HSE06@PBE gives Ba$_{2}$HfPbO$_{6}$ (space group P4/mmm) a calculated minimum direct energy gap of 2.182 eV.
GW (G0W0@PBE) predicts that HfSiO$_{4}$ (space group Cmmm) has a calculated minimum direct energy gap of 3.855 eV.